## cubic Y2CuGa (Fm-3m)
HSE results
elastic constant C44: 47.30 GPa
Poisson's ratio (Hill average): 0.248
longitudinal speed of sound in a polycrystal: 4.666 km/s
transverse speed of sound in a polycrystal: 2.702 km/s
elastic Debye temperature: 317.2 K